DFT results

formula, space group, system, functional, remark, "ΔV_rel (q = -2, E_F = E_V) [Å^3]", "relaxation volume of the defect with charge -2, electron chemical potential at the CBM [Å^3]", "formation energy shift per percent of tensile biaxial (001) strain, q = -2, at E_F = E_V [meV/%]", "strain derivative of the defect formation energy for uniaxial stress along [100] (tensile strain positive), charge state -2, E_F at the VBM, minimum over defect orientations [meV/%]", "max. dE_f/dε over orientations (uniaxial stress ∥ [100], tensile ε > 0, q = -2, E_F = E_VBM) [meV/%]"
4H-SiC, P6₃mc, "Si–O defect pair (Si_C–Oᵢ), in its lowest form at each charge", HSE06, not checked against measurements, 24.2, 23.5, -512, -206, -201